compound & space group & case & method & computed energy gap [eV] \\
\hline
Al₂GaInP₄ & No. 8 & (001) in-plane biaxial strain of -4.5%, no out-of-plane cell relaxation & HSE06 & 1.8 \\
Ga₂In₂Ba & No. 139 & at 6 GPa & r2SCAN+SOC & 0.0 \\
BeCd₃S₂Te₂ & No. 160 & - & r2SCAN & 0.5 \\
CuSc₂Mg & No. 123 & - & HSE06 & 0.0 \\
CoVGe & No. 194 & -2.4% equibiaxial strain in (0001) & AM05 & 0.0 \\
Bi₂CdCaK₂ & No. 115 & fixed K₂CaCdSb₂ cell & HSEsol & 0.7 \\
Al₃AsSb₂ & No. 44 & at 4.5 GPa & HSE06 & 1.5 \\
GeInSbSe & No. 156 & fixed GeGaSbSe cell & HSE06+D3(BJ) & 0.2 \\